Computed values

crystal & symmetry & method & remark & formation energy [eV/atom] \\
\hline
Co6HfGe4 & P-6m2 & PET-OMat-S (machine-learned potential) & - & -0.32 \\
IrAsTe & P213 & mBEEF & doubtful: it includes the strain energy of another functional's geometry & -0.51 \\